Simulation summary

Q: What does r²SCAN on HSE06 geometries give for a H interstitial defect adjacent to a Mg dopant on a Ga site in GaAs (charge -1, spin 1/2, about Cs symmetry, nucleus: Ga with 4 As at 2.41 to 2.47 Å, 4.86 Å from the atom with the most spin) (remark: this charge is never the stable one; not fully relaxed; the isotropic part lacks core polarization; in a test radical the isotropic part was over 25% off the all-electron value)?
A: The ⁶⁹Ga isotropic hyperfine coupling is 213 MHz and the ⁶⁹Ga anisotropic hyperfine parameter b (A∥ = a + 2b) is 5.68 MHz.